Relaxed structures from a DFT study of a regular Ga-O bond near the interface of Al2O3 on In0.5Ga0.5As(110)

They can include metastable forms and reference structures, such as a clean host or a free molecule. Learned potentials proposed many of the starting structures, and made any amorphous part.

A reaction's end (Al60As54Ga30H6In24O90), relaxed in r2SCAN:
264
Lattice="11.849 0 0 0 12.4576 0 0.4713 -0.3127 30.4117" pbc="T T T"
As 1.663 4.139 0.12
As 1.632 8.245 0.165
As 7.355 8.272 0.173
As 1.641 -0.004 0.292
As 7.815 4.156 0.431
Ga 3.101 6.206 0.47
Ga 9.066 1.913 0.65
Ga 8.891 6.467 0.663
Ga 8.931 10.037 0.728
Ga 2.779 2.112 0.84
Ga 2.744 10.311 0.785
As 7.725 12.29 0.794
H 8.535 12.304 2.074
In 0.233 4.138 2.335
In 0.283 8.23 2.421
In 6.121 4.177 2.497
As 10.447 6.209 2.546
In 6.059 8.221 2.461
In 0.177 12.367 2.479
As 10.495 2.04 2.619
As 4.463 2.127 2.609
As 4.437 6.174 2.567
As 4.407 10.268 2.586
As 10.454 10.251 2.629
In 5.848 12.407 2.692
Ga 9.015 2.024 4.641
As 1.701 4.124 4.559
As 7.676 4.111 4.61
Ga 3.133 6.16 4.647
Ga 9.049 6.191 4.625
As 1.75 8.224 4.603
As 7.645 8.245 4.572
Ga 9.006 10.318 4.647
As 1.739 12.403 4.607
Ga 3.072 2.06 4.679
Ga 3.079 10.312 4.673
As 7.616 12.406 4.657
In 0.138 -0.05 6.683
As 4.455 2.032 6.737
As 10.38 2.017 6.708
In 0.127 4.097 6.659
In 6.079 4.096 6.705
As 4.471 6.16 6.715
As 10.382 6.172 6.708
In 0.127 8.247 6.661
In 6.07 8.235 6.678
As 4.477 10.32 6.702
As 10.383 10.332 6.693
In 6.057 -0.044 6.765
As 1.719 8.249 8.745
Ga 3.092 10.321 8.748
As 1.729 -0.056 8.767
As 7.666 -0.05 8.823
Ga 3.08 2.032 8.806
Ga 9.033 2.021 8.799
As 1.708 4.098 8.763
As 7.667 4.089 8.795
Ga 3.082 6.169 8.759
Ga 9.029 6.169 8.793
As 7.67 8.244 8.76
Ga 9.025 10.329 8.761
As 4.472 6.155 10.798
In 6.067 8.226 10.836
In 11.987 8.249 10.843
As 4.493 10.317 10.773
As 10.376 10.323 10.821
In 11.987 -0.057 10.855
In 6.05 -0.039 10.895
As 4.447 2.021 10.884
As 10.381 2.02 10.883
In 6.067 4.082 10.879
In 11.993 4.084 10.878
As 10.391 6.162 10.875
Ga 3.172 10.313 12.84
Ga 8.932 10.341 12.83
As 1.772 -0.095 12.913
As 1.776 4.083 12.942
Ga 3.131 6.157 12.858
Ga 9.014 6.165 12.948
As 1.783 8.243 12.883
As 7.628 8.221 12.94
As 7.609 -0.023 12.992
Ga 3.125 1.997 12.994
Ga 8.999 2.024 12.959
As 7.623 4.102 12.999
As 10.302 10.27 14.826
In 11.869 -0.118 14.857
In 11.984 8.312 14.921
As 4.584 10.377 14.854
As 10.465 2.039 14.972
In 12.056 4.091 15.036
As 4.396 6.149 14.972
As 10.456 6.17 14.983
In 6.016 8.204 15.03
As 4.453 1.98 15.127
In 6.019 4.065 15.112
In 6.25 -0.029 15.28
Ga 2.633 6.453 16.684
Ga 3.044 10.324 16.731
As 1.611 -0.094 16.927
Ga 8.964 10.23 16.886
Ga 2.799 2.028 17.013
As 7.944 3.851 16.976
Ga 9.039 6.032 16.994
As 1.407 8.491 17.138
As 7.586 8.06 17.16
Ga 9.596 1.768 17.299
As 1.509 4.262 17.323
As 7.858 -0.08 17.4
H 5.644 2.232 17.769
H 5.967 1.568 17.86
H 4.017 10.465 17.972
H 7.192 4.034 18.28
O 3.598 6.628 18.33
O 10.338 9.97 18.284
O 10.818 2.81 18.454
O 3.375 1.448 18.923
O 9.978 5.542 18.86
O 10.454 0.477 19.04
Al 11.336 4.427 19.096
O 4.984 4.053 19.169
Al 10.972 11.335 19.2
Al 2.089 0.137 19.297
Al 3.79 5.275 19.413
Al 3.854 7.839 19.581
Al 7.033 8.433 19.611
O 5.156 9.018 19.574
Al 9.73 9.093 19.72
O 8.036 9.865 19.678
O 0.778 11.175 19.736
O 8.753 7.652 19.879
Al 11.153 1.814 19.969
Al 4.009 2.673 20.017
O 6.252 11.568 20.065
O 2.771 4.078 20.248
O 3.187 11.267 20.249
O 1.087 1.352 20.287
Al 8.995 6.017 20.254
Al 4.845 10.606 20.326
Al 6.238 4.007 20.433
O 0.702 5.689 20.423
O 2.286 8.355 20.352
O 5.92 2.296 20.491
O 7.343 5.378 20.547
O 4.507 6.495 20.538
Al 1.872 10.098 20.539
O 10.923 3.596 20.744
O 11.276 8.532 20.667
Al 6.296 0.662 20.794
O 10.057 10.735 20.759
Al 8.088 11.191 20.758
Al 0.776 7.384 20.903
O 8.031 0.515 21.118
O 6.687 7.94 21.391
Al 1.654 4.606 21.511
Al 5.924 6.321 21.621
O 10.653 1.183 21.699
O 3.527 2.138 21.7
Al 1.837 1.775 21.814
O 5.44 4.508 21.945
O 9.817 5.923 21.878
Al 11.163 9.944 21.973
O 5.207 0.388 22.095
O 4.961 10.17 22.102
Al 8.995 1.399 22.242
O 1.173 9.958 22.157
Al 10.197 4.19 22.253
O 7.743 10.476 22.391
O 1.12 3.194 22.538
Al 6.441 9.245 22.548
O 8.726 3.134 22.616
O 2.614 5.432 22.735
O 0.557 7.072 22.717
O 1.4 0.489 22.98
Al 4.804 1.959 23.012
Al 10.614 7.144 23.008
Al 11.451 0.412 23.071
O 5.183 6.6 23.189
O 10.402 8.872 23.178
O 11.015 11.232 23.3
Al 4.737 11.581 23.251
Al 4.317 5.027 23.363
O 8.92 0.425 23.722
O 11.112 4.378 23.738
Al 1.946 9.656 23.721
O 2.874 8.175 23.836
O 6.435 1.95 23.896
Al 1.948 6.614 23.926
Al 7.939 11.37 23.95
Al 7.574 3.291 24.119
O 4.262 3.409 24.063
O 3.196 10.878 24.146
O 4.076 0.725 24.186
O 6.12 8.741 24.188
O 6.24 11.67 24.198
Al 0.45 2.988 24.321
O 11.164 1.55 24.383
Al 4.51 7.654 24.417
Al 2.329 0.564 24.506
O 10.112 6.711 24.632
Al 10.696 10.027 24.599
O 6.905 4.747 24.661
O 3.587 6.025 24.927
O 0.677 9.672 24.915
O 2.047 2.236 24.978
O 8.841 10.255 24.959
Al 9.483 1.266 25.241
Al 5.981 0.647 25.288
Al 11.218 5.332 25.277
O 8.802 2.91 25.356
O 0.891 6.395 25.401
Al 3.683 2.786 25.598
O 12.076 3.838 25.88
Al 6.54 8.517 25.905
O 7.704 0.457 25.972
Al 3.314 11.024 25.984
O 2.038 -0.209 26.055
O 7.509 7.016 26.073
O 4.806 8.187 26.138
Al 9.259 7.034 26.164
Al 6.837 5.314 26.292
O 4.921 11.473 26.319
O 5.016 1.809 26.354
O 10.755 10.325 26.37
Al 3.768 5.609 26.659
O 2.981 3.986 26.757
O 10.179 5.647 26.772
O 2.506 9.709 26.834
Al 0.637 9.95 26.771
Al 8.968 10.102 26.791
O 10.07 1.41 26.89
O 7.121 9.823 26.936
O 5.362 5.441 27.09
Al 1.168 6.822 27.148
Al 8.97 3.052 27.159
Al 1.311 3.67 27.28
O 9.437 8.374 27.292
O 2.886 6.964 27.443
O 7.722 4.315 27.487
Al 3.722 8.568 27.534
O 12.133 8.28 27.584
Al 7.91 0.342 27.738
Al 5.744 10.739 27.707
Al 1.748 0.315 27.841
O 0.933 1.97 27.828
O 0.727 5.278 27.96
O 0.483 11.454 27.966
O 9.064 11.466 27.988
Al 4.957 1.222 28.099
O 3.389 0.565 28.242
Al 11.074 1.852 28.247
O 6.272 -0.118 28.314
O 8.021 1.995 28.276
O 10.392 3.503 28.319
Al 10.841 5.208 28.36
O 4.719 9.591 28.5
Al 10.653 8.254 28.627
Al 10.712 11.48 28.795
Al 6.94 3.331 28.863
O 5.417 2.583 29.048
O 10.503 6.608 29.358
O 10.691 0.708 29.51
O 10.577 9.812 29.496
H 4.648 5.904 29.739

A reaction's end (Al60As54Ga30H6In24O90), relaxed in r2SCAN:
264
Lattice="11.849 0 0 0 12.4576 0 0.4713 -0.3127 30.4117" pbc="T T T"
As 1.678 4.163 0.097
As 1.636 8.269 0.153
As 7.351 8.267 0.167
As 1.656 0.028 0.277
As 7.811 4.143 0.42
Ga 3.109 6.235 0.454
Ga 9.06 1.898 0.647
Ga 8.884 6.456 0.653
Ga 8.932 10.019 0.728
Ga 2.811 2.145 0.805
Ga 2.757 10.335 0.754
As 7.725 12.28 0.79
H 8.54 12.293 2.067
In 0.241 4.165 2.308
In 0.287 8.255 2.409
In 6.124 4.208 2.486
As 10.45 6.231 2.529
In 6.059 8.253 2.454
In 0.186 12.395 2.461
As 10.504 2.066 2.6
As 4.474 2.158 2.587
As 4.44 6.206 2.554
As 4.41 10.302 2.567
As 10.463 10.277 2.62
In 5.854 -0.021 2.684
As 1.707 4.172 4.53
As 1.742 -0.006 4.592
As 7.627 -0.001 4.645
Ga 3.076 2.109 4.646
Ga 9.023 2.076 4.621
As 7.687 4.165 4.593
Ga 3.137 6.209 4.632
Ga 9.058 6.244 4.607
As 1.754 8.272 4.593
As 7.654 8.298 4.556
Ga 9.017 10.369 4.639
Ga 3.082 10.362 4.654
In 0.132 4.17 6.628
In 0.145 0.02 6.674
In 6.066 0.023 6.749
As 4.468 2.101 6.691
As 10.389 2.087 6.685
In 6.087 4.168 6.683
As 4.48 6.234 6.696
As 10.391 6.247 6.688
In 0.138 8.318 6.658
In 6.078 8.309 6.66
As 4.483 10.391 6.681
As 10.393 10.401 6.688
Ga 3.092 2.123 8.748
As 1.725 4.193 8.719
Ga 3.097 6.266 8.743
As 1.731 8.343 8.745
As 7.676 8.339 8.743
Ga 3.099 10.417 8.725
As 1.734 0.038 8.76
As 7.675 0.039 8.809
Ga 9.041 2.111 8.773
As 7.679 4.185 8.768
Ga 9.038 6.268 8.77
Ga 9.035 10.42 8.758
As 4.471 2.133 10.8
As 10.404 2.132 10.841
In 12.002 4.205 10.821
As 4.48 6.276 10.791
As 10.41 6.288 10.842
In 6.075 8.352 10.82
As 4.49 10.431 10.754
As 10.388 10.436 10.824
In 12 0.05 10.862
In 6.063 0.062 10.883
In 6.083 4.204 10.853
In 12.008 8.37 10.855
Ga 3.12 6.292 12.841
Ga 3.175 10.45 12.824
As 1.769 0.031 12.933
Ga 3.129 2.123 12.868
Ga 9.028 2.144 12.912
As 1.773 4.21 12.88
As 7.68 4.25 12.945
Ga 9.031 6.341 12.908
As 1.776 8.384 12.922
As 7.646 8.381 12.918
Ga 8.983 10.488 12.862
As 7.633 0.115 12.978
As 4.663 10.546 14.784
As 10.481 2.142 14.923
As 4.46 2.153 14.944
In 11.977 4.256 14.912
As 4.393 6.291 14.947
As 10.319 10.447 14.909
In 11.972 0.021 14.996
In 6.029 4.217 15
As 10.45 6.367 14.956
In 6.024 8.331 14.995
In 12.031 8.499 15.029
In 6.273 0.163 15.262
Ga 2.645 6.589 16.686
Ga 3.242 10.588 16.727
Ga 2.839 2.469 16.784
As 7.901 3.962 16.916
Ga 9.023 6.127 16.949
Ga 8.893 10.342 16.934
As 1.831 0.203 16.999
As 7.553 8.14 17.146
Ga 9.551 1.946 17.214
As 1.37 4.49 17.173
As 1.621 8.749 17.185
As 7.807 0.109 17.449
H 4.279 10.78 17.929
H 3.827 2.639 18.034
H 7.106 4.135 18.185
O 3.606 6.542 18.341
O 10.283 9.957 18.294
O 10.871 2.788 18.418
H 4.146 0.682 18.588
O 9.973 5.524 18.864
O 10.47 0.437 19.081
Al 11.33 4.414 19.094
Al 10.912 11.292 19.25
O 5.112 4.049 19.262
Al 2.058 -0.08 19.404
Al 3.86 5.205 19.421
O 3.775 0.854 19.467
Al 3.817 7.745 19.609
Al 6.996 8.394 19.617
O 5.11 8.933 19.576
Al 9.698 9.039 19.717
O 8.013 9.821 19.687
O 0.73 11.077 19.728
O 8.713 7.602 19.869
Al 11.18 1.774 19.95
Al 4.085 2.606 19.972
O 6.218 11.462 20.119
O 2.787 3.988 20.157
O 1.165 1.286 20.28
Al 8.995 5.976 20.262
O 3.101 10.98 20.26
O 0.676 5.556 20.415
O 2.226 8.157 20.389
Al 4.8 10.499 20.362
O 5.982 2.233 20.506
Al 6.302 3.938 20.549
Al 1.754 9.878 20.494
O 7.369 5.33 20.612
O 4.508 6.426 20.57
O 10.886 3.52 20.722
O 11.265 8.453 20.651
Al 6.25 0.577 20.802
O 10.03 10.653 20.79
Al 8.044 11.113 20.804
Al 0.719 7.241 20.922
O 7.997 0.428 21.147
O 6.67 7.899 21.406
Al 1.702 4.507 21.477
O 10.67 1.121 21.699
O 3.55 2.185 21.72
Al 5.928 6.273 21.654
Al 1.881 1.721 21.826
O 9.828 5.866 21.878
O 5.478 4.454 22.022
Al 11.134 9.864 21.996
O 5.156 0.338 22.111
O 4.948 10.101 22.143
Al 9.001 1.325 22.226
Al 10.197 4.121 22.243
O 1.129 9.854 22.153
O 7.736 10.4 22.433
O 1.113 3.13 22.517
O 8.72 3.064 22.605
Al 6.426 9.185 22.586
O 2.622 5.364 22.714
O 0.525 6.969 22.725
O 1.418 0.427 22.976
Al 4.796 1.92 23.035
Al 10.592 7.068 23.035
Al 11.463 0.347 23.067
O 5.17 6.558 23.214
O 10.387 8.797 23.202
O 11.013 11.169 23.309
Al 4.721 11.526 23.271
Al 4.319 4.974 23.392
O 8.922 0.37 23.724
O 11.1 4.304 23.74
Al 1.927 9.6 23.716
O 2.848 8.114 23.842
O 6.429 1.899 23.905
Al 1.935 6.538 23.919
Al 7.93 11.325 23.977
Al 7.578 3.233 24.114
O 4.263 3.364 24.103
O 4.07 0.681 24.216
O 6.102 8.686 24.223
O 3.169 10.832 24.154
O 6.229 11.625 24.207
Al 0.446 2.928 24.32
O 11.175 1.48 24.385
Al 4.485 7.607 24.438
Al 2.323 0.502 24.521
O 10.081 6.631 24.647
Al 10.688 9.972 24.617
O 6.925 4.697 24.66
O 3.557 5.966 24.931
O 0.666 9.617 24.924
O 2.039 2.18 24.976
O 8.836 10.205 24.977
Al 9.496 1.212 25.235
Al 5.978 0.606 25.29
Al 11.197 5.258 25.284
O 8.806 2.851 25.354
O 0.87 6.327 25.395
Al 3.674 2.72 25.62
O 12.062 3.77 25.884
Al 6.519 8.451 25.936
O 7.699 0.397 25.971
Al 3.296 10.966 25.998
O 2.022 -0.264 26.07
O 7.489 6.954 26.099
Al 9.239 6.967 26.181
O 4.784 8.119 26.165
Al 6.826 5.248 26.291
O 4.907 11.398 26.326
O 5.025 1.759 26.372
O 10.748 10.269 26.389
Al 3.747 5.548 26.663
O 2.964 3.925 26.769
O 10.16 5.579 26.784
O 2.492 9.65 26.848
Al 0.63 9.895 26.782
Al 8.956 10.042 26.803
O 10.065 1.352 26.891
O 7.109 9.761 26.955
O 5.344 5.361 27.076
Al 1.149 6.763 27.139
Al 8.962 2.991 27.159
Al 1.295 3.615 27.29
O 9.426 8.314 27.297
O 2.865 6.9 27.449
O 7.709 4.25 27.486
O 12.121 8.221 27.584
Al 3.699 8.508 27.562
Al 7.902 0.284 27.738
Al 5.73 10.68 27.718
O 0.927 1.917 27.841
Al 1.742 0.26 27.867
O 0.706 5.225 27.957
O 0.479 11.396 27.98
O 9.054 11.411 27.994
Al 4.961 1.165 28.109
O 3.391 0.511 28.23
Al 11.068 1.795 28.248
O 6.265 -0.177 28.318
O 8.012 1.937 28.28
O 10.382 3.443 28.326
Al 10.826 5.15 28.371
O 4.704 9.537 28.52
Al 10.645 8.205 28.629
Al 10.704 11.43 28.794
Al 6.932 3.276 28.867
O 5.412 2.52 29.075
O 10.494 6.559 29.361
O 10.685 0.655 29.512
O 10.573 9.764 29.496
H 4.66 5.939 29.726

A reaction's end (Al60As54Ga30H6In24O90), relaxed in HSE06:
264
Lattice="11.849 0 0 0 12.4576 0 0.4713 -0.3127 30.4117" pbc="T T T"
As 1.662 4.141 0.143
As 1.636 8.239 0.185
As 7.362 8.264 0.184
As 1.643 12.453 0.303
As 7.816 4.14 0.432
Ga 3.109 6.202 0.486
Ga 9.075 1.908 0.648
Ga 8.9 6.456 0.662
Ga 8.949 10.024 0.727
Ga 2.742 10.309 0.813
As 7.753 12.28 0.825
Ga 2.777 2.111 0.865
H 8.577 12.292 2.1
In 0.239 4.136 2.352
In 0.288 8.223 2.435
In 6.129 4.171 2.501
In 6.072 8.218 2.471
In 0.183 12.368 2.486
As 10.505 2.038 2.62
As 4.477 2.122 2.621
As 4.455 6.171 2.578
As 10.454 6.203 2.551
As 10.469 10.248 2.633
As 4.423 10.265 2.599
In 5.858 12.403 2.694
Ga 9.021 2.022 4.64
As 1.706 4.121 4.57
As 7.679 4.109 4.613
Ga 9.054 6.189 4.628
As 1.754 8.221 4.612
As 7.649 8.245 4.581
Ga 9.013 10.318 4.649
As 1.741 12.401 4.613
Ga 3.079 2.057 4.688
Ga 3.141 6.157 4.654
Ga 3.086 10.31 4.683
As 7.619 12.404 4.66
In 0.143 -0.05 6.686
As 4.466 2.031 6.744
As 10.391 2.017 6.706
In 0.132 4.098 6.665
In 6.082 4.096 6.703
As 4.482 6.161 6.721
As 10.392 6.173 6.71
In 0.131 8.248 6.665
In 6.075 8.237 6.684
As 4.487 10.321 6.711
As 10.393 10.332 6.697
In 6.063 -0.045 6.766
As 1.718 8.252 8.748
As 1.727 -0.054 8.772
As 7.665 -0.048 8.825
Ga 3.084 2.033 8.812
Ga 9.037 2.022 8.793
As 1.709 4.1 8.767
As 7.667 4.091 8.79
Ga 3.085 6.173 8.762
Ga 9.032 6.172 8.793
As 7.67 8.247 8.765
Ga 3.095 10.324 8.754
Ga 9.029 10.332 8.765
As 4.478 6.162 10.801
In 6.068 8.233 10.84
In 11.988 8.255 10.842
As 4.498 10.323 10.781
As 10.381 10.328 10.826
In 11.99 -0.055 10.86
In 6.051 -0.035 10.895
As 4.452 2.025 10.889
As 10.391 2.023 10.874
In 6.065 4.087 10.867
In 11.995 4.089 10.878
As 10.399 6.167 10.874
Ga 3.174 10.323 12.848
Ga 8.932 10.347 12.835
As 1.763 -0.089 12.922
Ga 8.997 2.03 12.941
As 1.775 4.091 12.94
Ga 3.13 6.168 12.858
Ga 9.013 6.171 12.943
As 7.624 8.227 12.944
As 1.779 8.253 12.88
As 7.605 -0.017 12.993
Ga 3.124 2 12.998
As 7.619 4.107 12.98
As 10.305 10.278 14.835
In 11.866 -0.11 14.871
As 10.471 2.054 14.943
In 11.985 8.319 14.914
As 4.594 10.385 14.862
In 12.054 4.106 15.026
As 4.394 6.157 14.975
As 10.456 6.181 14.979
In 6.017 8.209 15.034
As 4.455 1.984 15.131
In 6.005 4.073 15.075
In 6.255 -0.02 15.283
Ga 2.625 6.448 16.694
Ga 3.044 10.311 16.732
As 1.623 -0.097 16.924
As 7.914 3.888 16.94
Ga 8.974 10.245 16.903
Ga 2.798 2.03 17.02
Ga 9.032 6.058 16.988
As 1.398 8.488 17.132
Ga 9.539 1.831 17.234
As 7.584 8.085 17.166
As 1.486 4.254 17.324
As 7.865 -0.053 17.402
H 5.644 2.241 17.747
H 5.976 1.58 17.853
H 4.004 10.434 17.99
H 7.156 4.043 18.24
O 3.588 6.624 18.338
O 10.337 9.962 18.303
O 10.765 2.785 18.441
O 3.366 1.455 18.923
O 9.956 5.534 18.851
O 10.448 0.448 19.078
Al 11.295 4.396 19.067
O 4.981 4.054 19.176
Al 10.975 11.321 19.223
Al 2.082 0.135 19.297
Al 3.792 5.279 19.423
Al 3.852 7.843 19.579
Al 7.031 8.438 19.621
O 5.155 9.021 19.584
Al 9.726 9.092 19.738
O 8.036 9.866 19.694
O 0.785 11.166 19.74
O 8.748 7.65 19.878
Al 11.136 1.796 19.959
Al 4.002 2.676 20.02
O 6.253 11.573 20.073
O 2.772 4.082 20.249
O 1.078 1.35 20.282
Al 8.99 6.016 20.254
Al 4.846 10.609 20.335
O 3.189 11.266 20.251
Al 6.227 4.011 20.443
O 0.715 5.704 20.438
O 2.287 8.36 20.351
O 5.916 2.299 20.498
O 4.511 6.502 20.534
Al 1.878 10.098 20.544
O 7.339 5.375 20.55
O 10.911 3.593 20.722
O 11.272 8.523 20.685
Al 6.295 0.666 20.801
O 10.057 10.716 20.777
Al 8.086 11.192 20.771
Al 0.782 7.389 20.915
O 8.027 0.515 21.132
O 6.686 7.944 21.398
Al 1.654 4.616 21.507
Al 5.92 6.326 21.621
O 10.651 1.197 21.707
O 3.518 2.137 21.697
Al 1.826 1.782 21.805
O 5.433 4.518 21.946
O 9.82 5.921 21.873
Al 11.17 9.934 21.985
O 5.201 0.392 22.095
O 4.963 10.176 22.11
Al 8.995 1.403 22.246
Al 10.203 4.187 22.241
O 1.178 9.951 22.16
O 7.74 10.479 22.403
O 1.114 3.201 22.527
O 8.728 3.136 22.617
Al 6.439 9.25 22.554
O 2.611 5.432 22.739
O 0.561 7.077 22.727
O 1.393 0.501 22.978
Al 4.798 1.959 23.008
Al 10.62 7.142 23.006
Al 11.445 0.416 23.072
O 5.177 6.6 23.187
O 10.412 8.87 23.195
O 11.025 11.232 23.301
Al 4.736 11.588 23.254
Al 4.31 5.03 23.359
O 8.926 0.428 23.723
O 11.114 4.376 23.728
Al 1.947 9.659 23.727
O 2.872 8.178 23.844
O 6.431 1.955 23.892
Al 1.95 6.615 23.928
Al 7.938 11.379 23.958
Al 7.575 3.29 24.119
O 4.262 3.411 24.055
O 3.19 10.887 24.144
O 4.071 0.728 24.181
O 6.12 8.733 24.189
O 6.239 11.679 24.196
Al 0.448 2.989 24.307
O 11.163 1.553 24.381
Al 4.508 7.652 24.415
Al 2.326 0.568 24.5
O 10.11 6.7 24.624
Al 10.703 10.034 24.605
O 6.907 4.74 24.667
O 3.584 6.025 24.922
O 0.68 9.684 24.921
O 2.046 2.24 24.969
O 8.852 10.271 24.961
Al 9.486 1.274 25.235
Al 5.981 0.658 25.279
Al 11.22 5.331 25.266
O 8.799 2.909 25.357
O 0.891 6.392 25.398
Al 3.681 2.785 25.587
O 12.077 3.838 25.864
Al 6.539 8.5 25.904
O 2.036 -0.2 26.049
O 7.701 0.461 25.961
Al 3.308 11.033 25.983
O 7.51 7.003 26.072
O 4.807 8.174 26.132
Al 9.259 7.023 26.154
O 5.006 1.803 26.346
Al 6.834 5.303 26.295
O 4.918 11.466 26.31
O 10.759 10.314 26.378
O 2.98 3.986 26.745
Al 3.767 5.61 26.652
O 10.181 5.641 26.76
O 2.508 9.713 26.829
Al 0.641 9.947 26.774
Al 8.969 10.093 26.785
O 10.067 1.409 26.883
O 7.123 9.811 26.923
O 5.358 5.438 27.083
Al 1.168 6.815 27.144
Al 8.965 3.042 27.159
Al 1.31 3.666 27.258
O 9.437 8.364 27.277
O 2.884 6.964 27.436
O 7.712 4.298 27.489
Al 3.722 8.567 27.52
O 12.138 8.274 27.582
Al 7.908 0.335 27.724
Al 5.745 10.729 27.688
Al 1.747 0.316 27.835
O 0.931 1.973 27.823
O 0.728 5.268 27.949
O 0.486 11.455 27.962
O 9.06 11.461 27.976
Al 4.953 1.204 28.086
O 3.386 0.547 28.241
Al 11.072 1.85 28.238
O 6.273 -0.131 28.298
O 8.027 1.981 28.276
O 10.389 3.5 28.31
Al 10.843 5.202 28.344
O 4.727 9.581 28.48
Al 10.65 8.248 28.613
Al 10.709 11.476 28.777
Al 6.94 3.309 28.862
O 5.422 2.557 29.036
O 10.502 6.6 29.342
O 10.688 0.703 29.495
O 10.571 9.807 29.479
H 4.656 5.9 29.748
